## SrZnPF (P4/nmm)
derived from AMSET without the carriers' screening of phonons (r²SCAN's bands fitted to HSE06's, with spin-orbit coupling), and from the phonons' Boltzmann equation (r²SCAN) results
peak figure of merit with holes at 600 K for the lattice scaled from 300 K: 0.283

## Ca3MgSe4 (310) (Pm-3m)
r²SCAN+rVV10 results
surface energy: 0.68 J/m²

## HfNbC2 (R-3m)
DFT-r2SCAN results
computed band gap: 0.00 eV

## Ba3V2O8 (R-3m)
phonons at Γ and the response to a field (r²SCAN) results
static permittivity, as AMSET was given it: 19.4
polar phonon's effective energy: 32 meV